Computed values

HSE06 ΔSCF on r²SCAN geometries predicts that N at a substitutional site next to B at a substitutional site in germanium-I (at the measured lattice, charge 0, atom: Ge with 1 N at 1.96 Å and 3 Ge at 2.47 to 2.52 Å, 2.0 Å from the defect) (remark: such values missed their lab check; one k-point can split like atoms by about 0.3 eV) has a Ge 2p BE shift vs. pristine crystal of 0.49 eV.